We ran RPA@r²SCAN on tetragonal ScZnIn$_{2}$ (space group #123) and found that its formation energy is -0.3 eV/atom.
We ran TM on Sr2ScAlO6 (space group Fm-3m) and found that its formation energy is -2.9 eV/atom.
We ran HSE06 hybrid DFT on In3Ga3P5As (space group P3m1) (remark: doubtful: it includes the strain energy of another functional's geometry) and found that its formation energy is -0.4 eV/atom.
We ran DFT-LDA on orthorhombic PtAsS (space group #31) and found that its formation energy is -0.5 eV/atom.
When triclinic Ca$_{2}$HfZrGe$_{2}$O$_{10}$ (space group #2) is calculated with DFT (PBEsol), the formation energy is -2.8 eV/atom.
We ran SevenNet-0 (machine-learned potential) on tetragonal ZnAlBS$_{4}$ (space group #82) and found that its formation energy is -0.7 eV/atom.
When SrCaO4 (space group C2) is calculated with vdW-DF2, the formation energy is -2.3 eV/atom.
When InB3P2As2 (space group Cm) is calculated with GAM, the formation energy is 0.2 eV/atom.